Computed values

Formula  Space group  Case  Functional  Remark  Result
BaCsP  Pnma  temperature: 300  r²SCAN+rVV10  -  max. principal κ_L (300 K, BTE, r2SCAN) 1.49 W/(m K); Tr(κ_L)/3 of the isotopically pure material at room temperature (BTE, r2SCAN functional) 1.22 W/(m K); four-phonon scattering fraction for heat-carrying modes at room temperature from the Boltzmann transport equation with r2SCAN 14.8 %; phonon mean-free-path at a normalised accumulated thermal conductivity of 0.5 at room temperature (Peierls–Boltzmann equation, r²SCAN) 19.4 nm; κ_L along a at room temperature (BTE, r2SCAN) 0.96 W/(m K); BTE-calculated b-direction phonon thermal conductivity κ_ph at room temperature in r2SCAN 1.49 W/(m K)
NiTi2O5  C2/c  -  DFT (r2SCAN)  -  formation energy per atom -2.8 eV per atom
Al4GeSiAs4  P3m1  -  Boltzmann equation in r²SCAN  -  ⟨Γ/ω⟩ (phonon BTE, r2SCAN, 300 K) 0.24 %; average κ_L (r2SCAN, 300 K) 71.1 W/(m K)
V3IrO9  C2/c  -  r²SCAN+U+rVV10  -  ρ 4.16 g/cm3; energy relative to competing phases 55 meV/atom
CoMn4N5  I4/m  -  DFT (r2SCAN)  -  ρ 6.53 g/cm3; energy relative to competing phases 36 meV/atom; atomization energy per atom 4.59 eV per atom; density of states at the Fermi energy 0.19 per eV per atom
Na3HSe  Pm-3m  -  DFT (r2SCAN)  -  ρ 2.72 g/cm3; energy relative to competing phases 24 meV/atom; atomization energy per atom 2.47 eV per atom
Si2Te3  R3  -  hybrid DFT (HSE06)  -  cell volume per atom 47 Å^3/atom
Sc3LuLi4C2O4  R3m  -  DFT (r2SCAN)  -  computed E_g 0.3 eV
ScBiO4  I-4m2  -  hybrid DFT (HSE06)  -  cell volume per atom 15 Å^3/atom
Sn2CuIrRhZr2Li  P-4m2  -  r²SCAN+rVV10  -  magnetic moment per atom 0.0 μB/atom
InZnCdLiTe4  I-4  -  DFT (r2SCAN)  -  cell volume per atom 32 Å^3/atom
Bi2OI4  P-1  (001) slab  r²SCAN+rVV10  perhaps lowered by a distortion  γ_surf 0.2 J/m²
PtFeKO4  Pmmn  -  r²SCAN+U  -  largest atomic magnetic moment 3.99 μB; magnetic polarization J 0.00 T; energy gain of the FM state over the most stable alternative spin configuration -2 meV per magnetic atom
In4PH4I5  P-4  -  r²SCAN+rVV10  -  energy relative to competing phases 67 meV/atom
Ti2Nb3Co4CuGe5  Pnma  -  DFT (r2SCAN)  -  incompressibility 173 GPa
Sn2SeS  Pmc2_1  temperature: 900, bands: hse06, carriers: holes, doping: 19  r²SCAN's bands fitted to HSE06's (with spin-orbit coupling)  -  band gap used in the calculation (HSE06 with spin-orbit coupling) 1.00 eV